Computed values

formula & space group & case & functional & result \\
\hline
Ga2 S4 Zn1 & R-3m & nanosheet, 1L nanosheet & PBE+D3(BJ) & mean nearest-neighbor separation 2.284 angstrom; separation of the outermost nuclei along the surface normal 9.021 angstrom; length of lattice vector a 3.670 angstrom \\
B3 N1 P2 (100) surface & Imm2 & film 6.0 angstroms in thickness & DFT-PBEsol & EA 4.73 eV \\